Formula & Symmetry & Method & m$_e$* along b [m₀] & Conduction-band effective mass along c [m₀] & Electron effective mass along [100] [m₀] \\
\hline
Tm$_{2}$PbSe$_{4}$ & Pnma & r²SCAN+rVV10 & 1.1 & 1.6 & 1.8 \\